Relaxed structures from a DFT study of the gas-phase ligand exchange Zr(N(CH3)2)4 + SiH2Cl2 → Zr(N(CH3)2)3Cl + SiH2ClN(CH3)2

They can include metastable forms and fragments. Learned potentials proposed many of the starting structures.

The products' complex (8 C, 2 Cl, 26 H, 4 N, 1 Si and 1 Zr atoms, singlet), relaxed in ωB97X-D3(BJ):
42
pbc="F F F"
Zr -0.216 0.548 0.504
C 0.442 -1.281 2.999
H -0.342 -1.893 2.53
H 1.366 -1.893 3.053
H 0.135 -1.068 4.041
N 0.649 -0.062 2.247
C 1.661 0.783 2.86
H 2.639 0.269 2.945
H 1.357 1.09 3.878
H 1.812 1.707 2.279
C -1.632 1.75 -2.054
H -1.95 1.833 -3.105
H -2.512 1.526 -1.426
H -1.214 2.714 -1.744
N -0.632 0.673 -1.89
C -1.126 -0.522 -2.596
H -0.442 -1.371 -2.463
H -2.114 -0.802 -2.204
H -1.213 -0.32 -3.677
C 2.949 0.849 -0.277
H 3.329 0.38 0.644
H 2.88 1.934 -0.119
H 3.683 0.667 -1.084
N 1.638 0.316 -0.641
C 1.647 -1.147 -0.651
H 0.62 -1.555 -0.531
H 2.241 -1.551 0.183
H 2.024 -1.553 -1.606
C -2.133 -2.081 0.23
H -1.4 -2.497 -0.477
H -2.184 -2.765 1.101
H -3.124 -2.107 -0.263
N -1.765 -0.745 0.632
C -2.669 -0.187 1.627
H -2.329 0.815 1.954
H -2.722 -0.816 2.536
H -3.694 -0.059 1.231
Cl -0.59 2.873 0.975
Si 1.047 1.112 -2.388
H 1.904 0.086 -3.036
H 1.468 2.425 -1.859
Cl 0.509 1.926 -4.358

An intermediate (8 C, 2 Cl, 26 H, 4 N, 1 Si and 1 Zr atoms, singlet), relaxed in ωB97X-D3(BJ):
42
pbc="F F F"
Zr -0.141 -0.324 -0.005
C 0.191 1.552 2.241
H -0.378 0.744 2.726
H 0.714 2.109 3.038
H -0.518 2.237 1.747
N 1.148 1.001 1.27
C 1.838 2.111 0.603
H 2.468 2.668 1.322
H 1.111 2.806 0.157
H 2.493 1.733 -0.194
C -0.253 1.763 -2.349
H -0.967 1.724 -3.196
H 0.066 2.82 -2.242
H 0.631 1.176 -2.641
N -0.839 1.244 -1.132
C -2.025 1.983 -0.743
H -2.481 1.537 0.157
H -1.8 3.045 -0.517
H -2.793 1.976 -1.542
C 2.129 -1.035 -1.874
H 2.996 -1.644 -1.559
H 2.342 0.005 -1.571
H 2.08 -1.051 -2.98
N 0.896 -1.502 -1.273
C 0.589 -2.881 -1.596
H -0.342 -3.194 -1.097
H 1.392 -3.562 -1.257
H 0.458 -3.027 -2.686
C -2.556 -1.417 1.855
H -1.909 -1.145 2.702
H -3.495 -0.833 1.941
H -2.821 -2.486 1.972
N -1.885 -1.168 0.601
C -2.689 -1.517 -0.558
H -2.137 -1.309 -1.493
H -3.629 -0.933 -0.606
H -2.953 -2.593 -0.568
Cl 3.845 -1.536 3.054
Si 2.48 -0.158 2.102
H 3.222 -0.163 0.823
H 2.648 0.856 3.174
Cl 0.874 -1.611 2.195

The reactants' complex (8 C, 2 Cl, 26 H, 4 N, 1 Si and 1 Zr atoms, singlet), relaxed in ωB97X-D3(BJ):
42
pbc="F F F"
Zr -0.115 -0.256 -0.15
C -2.016 -2.471 -1.591
H -2.836 -1.755 -1.445
H -1.909 -2.648 -2.679
H -2.314 -3.433 -1.128
N -0.798 -1.958 -1.014
C 0.335 -2.856 -1.172
H 1.253 -2.409 -0.743
H 0.176 -3.82 -0.65
H 0.551 -3.074 -2.236
C 2.677 1.081 -0.768
H 3.615 0.528 -0.971
H 2.629 1.243 0.32
H 2.772 2.076 -1.248
N 1.517 0.359 -1.241
C 1.599 0.09 -2.666
H 0.734 -0.502 -3.002
H 2.515 -0.481 -2.918
H 1.614 1.024 -3.262
C -1.369 1.851 1.96
H -0.49 1.838 2.617
H -1.973 0.959 2.182
H -1.963 2.755 2.18
N -0.955 1.835 0.543
C -0.083 2.977 0.23
H 0.86 2.88 0.79
H 0.145 2.985 -0.844
H -0.563 3.931 0.496
C 0.191 -2.153 2.285
H 1.105 -2.76 2.439
H -0.302 -2.044 3.271
H -0.489 -2.716 1.63
N 0.499 -0.859 1.701
C 1.393 -0.09 2.541
H 0.974 0.067 3.554
H 1.584 0.907 2.11
H 2.376 -0.586 2.663
Cl -1.68 1.045 -2.361
Si -2.421 1.542 -0.461
H -3.796 1.318 0.037
H -2.16 -0.016 -0.059
Cl -2.878 3.593 -0.942
